compound, method, remark, "activation enthalpy at 298 K (from separated reactants, singlet path) [kJ/mol]"
ligand redistribution SiBr₄(g) + Ga(CH₃)₃(g) → SiBr₃CH₃(g) + Ga(CH₃)₂Br(g), PBE0-D3(BJ)//ωB97X-D3(BJ), not checked against measurements, 93.2
ligand redistribution Nb(CH₃)₃Cl₂(g) + Zn(C₂H₅)₂(g) → Nb(C₂H₅)(CH₃)₂Cl₂(g) + Zn(C₂H₅)(CH₃)(g), PW6B95-D3(BJ)//ωB97X-D3(BJ), not checked against measurements; a lower saddle may exist, 11.3
reaction of Ti(CH₃)Cl₃ with SiHCl₃ to form Ti(SiCl₃)Cl₃ and CH₄ in the gas phase, PW6B95-D3(BJ)//ωB97X-D3(BJ), not checked against measurements, 111.0
gas-phase conversion of BCl(OH)₂ to B(OH)₃ via protonolysis by H₂O with release of HCl, PBE0-D3(BJ)//ωB97X-D3(BJ), the same calculation in ωB97M-V missed its lab check on activation energies, 40.6